Computed values

orthorhombic La$_2$MoO$_{12}$Te$_3$ (Pnma, no. 62) by DFT (r2SCAN) => 5s orbital population per Te atom (occupied states) 1.4, Te 5s-band center vs. VBM (occupied states) -7.87 eV, 5p orbital population per Te atom (occupied states) 1.9, Te 5p-band center vs. VBM (occupied states) -3.77 eV, 2p orbital population per O atom (occupied states) 4.8, O 2p-band center vs. VBM (occupied states) -2.15 eV